Computed values

Within vdW-DF-C09, Au2Ca4O in P21/m is found to have a mean density of states in a window of roughly ±0.4 eV centred on EF of 0.435 states/eV per atom.

NiCu10Al3 in P3m1 was studied in DFT (PBEsol), where its mean density of states in a window of roughly ±0.4 eV centred on EF equals 0.410 states/eV per atom.

Within r2SCAN meta-GGA, N7Nb4Ti3 in R-3m (at 6 GPa) is found to have a mean density of states in a window of roughly ±0.4 eV centred on EF of 0.430 states/eV per atom.

B4MoNbReV in Amm2 (+0.5% biaxial strain in the (100) plane) was studied in r2SCAN meta-GGA, where its mean density of states in a window of roughly ±0.4 eV centred on EF equals 0.417 states/eV per atom, its energy relative to the unstrained structure equals 0.968 meV per atom and its ⟨σ∥⟩ (tension positive) equals 3.031 GPa.

GaMo4Se4Te4 in F-43m (-0.75% biaxial strain in the (001) plane) was studied in TM, where its mean density of states in a window of roughly ±0.4 eV centred on EF equals 0.565 states/eV per atom.

CrIr6Ru in P4/mmm was studied in r2SCAN meta-GGA (remark: not the ground state), where its mean density of states in a window of roughly ±0.4 eV centred on EF equals 0.835 states/eV per atom and its maximum atom-resolved spin moment equals 2.499 μB.

Within DFT (PBEsol), Nb3O9Pb2Sn in Cmmm (+1.12% shear strain between [100] and [001]) is found to have a mean density of states in a window of roughly ±0.4 eV centred on EF of 0.360 states/eV per atom, an energy relative to the unstrained structure of 0.077 meV per atom and a σ_shear of 0.195 GPa.

Within DFT (PBEsol), YNiS3 in Pnma (-2% biaxial strain in the (001) plane) is found to have a mean density of states in a window of roughly ±0.4 eV centred on EF of 0.505 states/eV per atom, an energy relative to the unstrained structure of 1.115 meV per atom and a ⟨σ∥⟩ (tension positive) of -0.183 GPa.

Within DFT (PBEsol), AgTi in Fd-3m (remark: doubtful: the cell isn't fully relaxed) is found to have a mean density of states in a window of roughly ±0.4 eV centred on EF of 1.649 states/eV per atom, a maximum atom-resolved spin moment of 0.000 μB and a total-energy difference E − E(ordered R-3m) of 116.0 meV per atom.

Within HSE06 hybrid DFT, Sn2Cu5S7 in C2 (+2.4% biaxial strain in the (100) plane) is found to have a mean density of states in a window of roughly ±0.4 eV centred on EF of 0.304 states/eV per atom.

Within HSE06 hybrid DFT, Sb6ScY5 in C2/m (+1.5% biaxial strain in the (001) plane) is found to have a mean density of states in a window of roughly ±0.4 eV centred on EF of 0.105 states/eV per atom.

Within rVV10, Ge4SSe6Te in P3m1 (on the lattice of Pt4SSe6Te) is found to have a mean density of states in a window of roughly ±0.4 eV centred on EF of 0.554 states/eV per atom.

Within DFT-LDA, C5MoSi2Ta2 in P3m1 (P3m1 order with 36% unlike pairs) is found to have a mean density of states in a window of roughly ±0.4 eV centred on EF of 0.417 states/eV per atom.

Within HSE06 hybrid DFT, Ta2TiW8 in C2/m is found to have a mean density of states in a window of roughly ±0.4 eV centred on EF of 0.449 states/eV per atom.

Within DFT-LDA, N2TiZr in C2 (-4.5% biaxial strain in the (010) plane) is found to have a mean density of states in a window of roughly ±0.4 eV centred on EF of 0.364 states/eV per atom.

Within r2SCAN meta-GGA, AlGaIr12Ta2 in I4/mmm is found to have a mean density of states in a window of roughly ±0.4 eV centred on EF of 0.679 states/eV per atom.